{"compound": "trigonal AcHgO₆I", "space_group": "#149", "method": "MS1", "computed Eg (direct) [eV]": 1.883}
{"compound": "rhombohedral La₂LuAlS₆", "space_group": "#146", "method": "MACE-MPA-0 (machine-learned potential)", "lowest zone-centre optic mode frequency (negative when imaginary) [1/cm]": 75.12}
{"compound": "tetragonal ZrPd₂Au", "space_group": "#139", "method": "LDA", "density of states within about 0.2 eV of the Fermi energy [states/eV per atom]": 0.320, "average electron speed at the Fermi level [10⁵ m/s]": 6.012}
{"compound": "Zn3Te2Se", "space_group": "Immm", "method": "r²SCAN", "V/N [Å³/atom]": 22}